When Co substituting for Al at the (112) antiphase boundary in cubic nickel monoaluminide [Pm3̄m] (with a shift of 1/2[11-1]) is calculated with r2SCAN, the magnetic moment of Co at the site nearest the fault plane is 1.73 μB and the magnetic moment of Co far from the fault is 1.94 μB.
We ran r²SCAN+rVV10 on rev-vdW-DF2 geometries on an ordered monolayer of the amine C4H11N (R-NH2 → RNH2*, R = butyl) on pristine (001) surface of β-Mo₂N (3.69 molecules per nm², 2 per cell) (remark: this kind of calculation missed its lab check; r2SCAN+rVV10's magnetism here may be an artefact; such changes were mostly too negative) and found that its work function difference (coated minus uncoated) is -2.06 eV.
When palladium incorporated on the aluminum sublattice (PdAl) in luzonite-type Ga₀.₇₅Al₀.₂₅As (an ordered alloy) is calculated with r2SCAN, the Q_Bader(Pd), q = +2 is -0.06 e and the Q_Bader(Pd), q = -2 is -0.20 e.
When randomly distributed substitutional Ru on W sites in cubic tungsten [Im3̄m] (3.0 per 100 lattice sites, atoms at rest, averaged over directions) is calculated with PBEsol + Kubo-Greenwood, the residual resistivity ρ_0 is 10.7 uOhm cm and the ρ_res/c (c = defect concentration) is 3.6 μΩ cm per % of sites.